DFT results

Task: estimate the PBEsol ΔSCF on r2SCAN geometries result for the (N_O + Y_Hf) complex in ordered Hf0.5Zr0.5O2 in Pc, #7 (polar orthorhombic phase, Hf and Zr in alternate (001) planes, charge +2, on the O site with 2 Zr at 2.04 to 2.16 Å and 1 Hf at 2.13 Å, atom: Y with 7 O at 2.14 to 2.98 Å, part of the defect) (remark: such values missed their lab check, which had only other elements).
Answer: core-level Y 3d binding-energy shift (relative to Y on Hf's site at charge -1) 0.70 eV